sodium nitride (Na$_2$N) (Immm)
functional: rev-vdW-DF2
formation energy: 0.0 eV per atom

platinum hafnium telluride (PtHfTe$_4$) (P2$_1$/m)
functional: vdW-DF3-opt2
formation energy: -0.5 eV per atom

B$_3$C$_3$Sc (P$\bar{6}$2m)
functional: DFT-r2SCAN
formation energy: -0.4 eV per atom

OsGa$_2$ intermetallic (I4/mmm)
functional: DFT-r2SCAN
formation energy: -0.2 eV per atom

C$_2$Cl$_2$Hf$_2$NSc$_2$ (P$\bar{3}$m1)
functional: DFT-r2SCAN
formation energy: -1.7 eV per atom

delafossite AgScO2 (R-3m)
functional: r2SCANh
formation energy: -2.5 eV per atom

elpasolite Cs2NaScF6 (Fm-3m)
functional: DFT-r2SCAN
formation energy: -3.6 eV per atom

Cs2MgHgCdTe4 (I222)
functional: r2SCAN+rVV10
formation energy: -0.9 eV per atom

zincblende magnesium selenide
functional: DFT-HSE06
formation energy: -1.4 eV per atom
lab value: MgSe (NaCl type (B1), Fm-3m): formation enthalpy = -272 kJ/mol (298 K)

ZnNiO3 (R-3)
functional: r2SCAN+U
formation energy: -1.1 eV per atom

PtSSe (R3m)
functional: r2SCAN+D4
formation energy: -0.4 eV per atom

Pb2HfSnO6 (R3)
functional: r2SCAN+rVV10
formation energy: -2.2 eV per atom

calcium zinc gallium arsenide (CaZnGaAs$_2$) (R$\bar{3}$m)
functional: DFT-r2SCAN
formation energy: -0.8 eV per atom

lanthanum nickel oxide (La$_4$Ni$_2$O$_9$) (P2/c)
functional: r2SCAN+U
formation energy: -2.8 eV per atom

CaLu$_{3}$CO$_{3}$ (Pmmm, orthorhombic)
functional: DFT-r2SCAN
formation energy: -2.6 eV per atom

Mg2TiAlB8 (P6/mmm)
functional: DFT-r2SCAN
formation energy: -0.4 eV per atom